gaseous CuC5ClF6N2, the monomer of Cu3(C5ClF6N2)3 (C5ClF6N2 has SMILES FC(F)(F)c1n[n-]c(C(F)(F)F)c1Cl), from the crystal with space group P-1, 2 formula units per primitive cell, an ordered model of a disordered crystal / rev-vdW-DF2 / dipole moment 6.82 D
gaseous CrO2(OH)2 / PBE0-D3(BJ) / dipole moment 1.87 D / HOMO energy -9.55 eV / calculated HOMO-LUMO gap 5.88 eV / zero-point energy 92.1 kJ/mol / standard entropy at 298 K 320 J/(mol K) / harmonic wavenumber of the strongest infrared band 766 cm-1
isolated Sb⁰–Hg⁰ atom pair, for the lowest state found, signed by the polarity of the mercury end / scalar-relativistic r2SCAN / dipole moment (1.5 Å apart) 0.74 D / dipole moment (1.6 Å apart) 1.03 D / dipole moment (1.8 Å apart) 1.48 D / dipole moment (2 Å apart) 1.81 D / dipole moment (2.2 Å apart) 2.08 D / dipole moment (2.4 Å apart) -0.36 D
isolated Br⁰–Zr⁰ atom pair, for the lowest state found, signed by the polarity of the zirconium end / scalar-relativistic r2SCAN / dipole moment (1.3 Å apart) -0.67 D / dipole moment (1.4 Å apart) 0.09 D / dipole moment (1.5 Å apart) 0.40 D / dipole moment (1.6 Å apart) 0.70 D / dipole moment (1.8 Å apart) 1.01 D / dipole moment (2 Å apart) 1.35 D